formula; symmetry; method; E_f [eV atom⁻¹]
SnCs2SeS2; No. 12; r2SCAN+rVV10; -1.14
TaSnInS6; No. 149; r2SCAN; -0.70
Cu2BaO4; No. 88; r2SCAN+U; -1.38
NaRbO; No. 166; r2SCAN+rVV10; -1.21
Ga2Se5; C2/m; vdW-DF-cx; -0.38
In2PdBa4O8; No. 139; r2SCAN; -2.24
Hf7O16C; No. 4; r2SCAN; -3.45
TlRhO4H2; No. 15; r2SCAN+rVV10; -0.96